Calculated properties

Crystal & Functional & Remark & Minimum activation energy for surface diffusion by hopping [eV] & ΔE$_{hop}$, second easiest direction [eV] \\
\hline
one adsorbed Ru atom on a (110)-oriented Cu substrate compressed by 1.5% along both in-plane directions & r2SCAN+rVV10 & not checked against measurements & 0.342 & 1.913 \\